Simulation summary

We ran r2SCAN with HSE06 band edges on interstitial Ru in rutile TiO2 in P42/mnm (remark: a lower state may be missing; less sure for a partly filled d or f shell; a charge may not be stable; the host's gap is unsure) and found that its trap level E_t − E_v (4+/3+) is 1.65 eV, its trap depth E_c − E_t (4+/3+) is 1.73 eV, its trap level E_t − E_v (3+/2+) is 1.75 eV and its trap depth E_c − E_t (3+/2+) is 1.63 eV.

We ran HSE06 on Cr in an interstitial position (Cr_i) in cubic SrTiO3 (remark: a lower state may be missing; less sure for a partly filled d or f shell; a charge may not be stable; the host's gap is unsure; this method missed its lab check) and found that its trap level E_t − E_v (4+/3+) is 1.41 eV, its trap depth E_c − E_t (4+/3+) is 1.92 eV, its trap level E_t − E_v (3+/2+) is 1.63 eV and its trap depth E_c − E_t (3+/2+) is 1.70 eV.

We ran DD-r2SCAN on an Y monovacancy (VY) in cubic Y2O3 (ground-state configuration in each charge state) (remark: its two charges lie on unlike sites or axes; not checked against measurements) and found that its trap level E_t − E_v (0/3-) is 2.45 eV, its linear pressure coefficient of ε(0/-3) − E_VBM is 19 meV/GPa and its ∂(E_CBM − ε(0/-3))/∂P is 10 meV/GPa.

We ran DD-r2SCAN on a Mg-for-Si substitution (MgSi) in beta-Si3N4 (ground-state configuration in each charge state) (remark: not checked against measurements) and found that its trap level E_t − E_v (-/2-) is 2.00 eV, its linear pressure coefficient of ε(-1/-2) − E_VBM is 1 meV/GPa and its ∂(E_CBM − ε(-1/-2))/∂P is 13 meV/GPa.